Calculated properties

Q: What does r2SCAN meta-GGA give for a (100)-oriented LaRhGe₃ surface in I4mm (4.4 Å slab)?
A: The surface energy per unit area is 1.07 J/m^2.

Q: What does BLYP give for the (100) facet of TiO₂(B) (17.5 Å slab) (remark: doubtful: it includes the strain energy of another functional's geometry)?
A: The surface energy per unit area is 0.71 J/m^2.
Experiment gives TiO2 (rutile, P42/mnm) a mean surface energy of 2.2 J/m² (calorimetry).

Q: What does DFT (PBEsol) give for a (110)-oriented B2 CsI surface (16.5 Å slab) (remark: doubtful: it includes the strain energy of another functional's geometry)?
A: The surface energy per unit area is 0.13 J/m^2.

Task: estimate the DFT-LDA result for the (100) surface of MnCoAs in Pmm2 (12.4 Å film) (remark: doubtful: it includes the strain energy of another functional's geometry).
Answer: surface energy per unit area 1.95 J/m^2

Task: estimate the DFT (PBEsol) result for a (101̄0)-oriented ZrN surface in P6₃/mmc (5.5 Å slab) (remark: doubtful: it includes the strain energy of another functional's geometry).
Answer: surface energy per unit area 2.39 J/m^2

Task: estimate the SevenNet-0 (machine-learned potential) result for a (100)-oriented CaMnSi surface in P4/nmm (9.8 Å slab).
Answer: surface energy per unit area 0.94 J/m^2

Task: estimate the DFT (PBE) result for a (112̄0)-oriented Ga₃P₂As surface in P3m1 (7.9 Å slab).
Answer: surface energy per unit area 0.65 J/m^2

Task: estimate the DFT (PBE) result for a (112̄0)-oriented Zr₂IrAuSn₂ surface in R3m (6.8 Å slab) (remark: doubtful: it includes the strain energy of another functional's geometry).
Answer: surface energy per unit area 1.60 J/m^2

Task: estimate the DFT (PBE) result for the (11-20) surface of Fe2AsI in P-6m2 (7.5 Å film) (remark: doubtful: it includes the strain energy of another functional's geometry).
Answer: surface energy per unit area 0.31 J/m^2

Task: estimate the DFT (PBEsol) result for the (010) surface of TiVO4 in Pc (13.7 Å film).
Answer: surface energy per unit area 0.69 J/m^2

Task: estimate the DFT-LDA result for a (100)-oriented CaBe₂Ge₂ surface in P4/nmm (7.9 Å slab).
Answer: surface energy per unit area 1.14 J/m^2

Task: estimate the CHGNet 0.3.0 (machine-learned potential) result for a (010)-oriented Nb₂AsP surface in Imm2 (8.5 Å slab).
Answer: surface energy per unit area 1.46 J/m^2

Task: estimate the WC result for a (110)-oriented rock salt SnSe surface (18.9 Å slab) (remark: doubtful: it includes the strain energy of another functional's geometry).
Answer: surface energy per unit area 0.44 J/m^2

Q: What does r2SCAN meta-GGA give for a (110)-oriented RuRhAgAl surface in F4̄3m (4.4 Å slab) (remark: doubtful: it includes the strain energy of another functional's geometry)?
A: The surface energy per unit area is 1.68 J/m^2.

Task: estimate the DFT-LDA result for a (112̄0)-oriented hexagonal LiO surface in P6₃/mmc (7.9 Å slab) (remark: doubtful: it includes the strain energy of another functional's geometry).
Answer: surface energy per unit area 1.05 J/m^2

Q: What does WC give for a (112̄0)-oriented WC-type VN surface (5.4 Å slab) (remark: doubtful: it includes the strain energy of another functional's geometry)?
A: The surface energy per unit area is 3.77 J/m^2.

Q: What does WC give for a (100)-oriented PdNiSi₂ surface in P2₁ (4.5 Å slab) (remark: doubtful: it includes the strain energy of another functional's geometry)?
A: The surface energy per unit area is 1.17 J/m^2.

Q: What does DFT (PBEsol) give for a (100)-oriented Rh₂CoNi₂Al₅ surface in C2/m (17.6 Å slab)?
A: The surface energy per unit area is 2.03 J/m^2.

Q: What does SevenNet-l3i5 (machine-learned potential) give for the (11-20) surface of NbP in P-6m2 (11.5 Å film)?
A: The surface energy per unit area is 2.11 J/m^2.

Task: estimate the DFT (PBEsol) result for a (112̄0)-oriented Hg₃SeTe₂ surface in P3m1 (6.8 Å slab).
Answer: surface energy per unit area 0.20 J/m^2

Task: estimate the r2SCAN meta-GGA result for a (111)-oriented Cu₂O surface in Pn3̄m (9.8 Å slab).
Answer: surface energy per unit area 0.97 J/m^2

Task: estimate the revPBE result for a (110)-oriented zinc blende GaP surface in F4̄3m (9.6 Å slab) (remark: doubtful: it includes the strain energy of another functional's geometry).
Answer: surface energy per unit area 0.69 J/m^2
As measured, it has a surface energy of 1.5 J/m² (single crystal, (110) face, indentation bend fracture).

Task: estimate the DFT (PBEsol) result for a (100)-oriented Ni₄As₃Bi surface in Imm2 (9.2 Å slab).
Answer: surface energy per unit area 0.98 J/m^2

Task: estimate the rev-vdW-DF2 result for the (010) surface of gamma-Y2Si2O7 in P21/c (10.8 Å film) (remark: doubtful: it includes the strain energy of another functional's geometry).
Answer: surface energy per unit area 1.23 J/m^2

Q: What does Stillinger-Weber (force field) give for a (112̄0)-oriented HgZnTe₂ surface in R3m (11.1 Å slab)?
A: The surface energy per unit area is 0.54 J/m^2.

Q: What does DFT (PBE) give for a (110)-oriented B2 RuAl surface in Pm3̄m (4.2 Å slab) (remark: doubtful: it includes the strain energy of another functional's geometry)?
A: The surface energy per unit area is 2.34 J/m^2.

Q: What does MACE-MPA-0 (machine-learned potential) give for a (112̄0)-oriented HfTiC₂ surface in R3̄m (4.8 Å slab)?
A: The surface energy per unit area is 3.29 J/m^2.

Q: What does MACE-MPA-0 (machine-learned potential) give for a (010)-oriented HfTiGe₂ surface in Amm2 (7.6 Å slab) (remark: doubtful)?
A: The surface energy per unit area is 1.60 J/m^2.

Task: estimate the DFT (PBEsol) result for a (112̄0)-oriented CuAgBr₂ surface in R3m (4.1 Å slab).
Answer: surface energy per unit area 0.10 J/m^2

Task: estimate the DFT (PBEsol) result for a (001)-oriented Ti₂NbN₃ surface in I4/mmm (12.8 Å slab).
Answer: surface energy per unit area 1.58 J/m^2

Q: What does DFT (PBE) give for a (101̄0)-oriented 1T-NiTe₂ surface in P3̄m1 (10.0 Å slab)?
A: The surface energy per unit area is 0.41 J/m^2.

Q: What does r2SCAN meta-GGA give for the (110) surface of Pb2SSe in P4/mmm (12.0 Å film) (remark: doubtful: it includes the strain energy of another functional's geometry)?
A: The surface energy per unit area is 0.22 J/m^2.